Computed values

Calculations on Al2NiPt (#123) with HSE06 yield a calculated band gap Eg of 0.00 eV.

With HSE06, we obtain for Ta2ZrHfSi2 (#107) a calculated band gap Eg of 0.00 eV.

Calculations on BAsO4 (#216) (on the lattice of BNbO4) with PBEsol yield a calculated band gap Eg of 1.43 eV.

With HSE06, we obtain for Cu6MgAl (Fm-3m) (on the lattice of Pt6MgAl) a calculated band gap Eg of 0.00 eV.